Simulation summary

Task: estimate the r²SCAN result for Si solute at the Σ5(310)[001] STGB in bcc Ta (one solute atom per 1.04 nm²) (remark: not checked against measurements; the host has moments that may be an artifact; the cut leaves faces that lie above the crystal's plain ones).
Answer: E_seg^FS (substitutional site in bulk Ta → as-cleaved surface site, negative = bound) -1.83 eV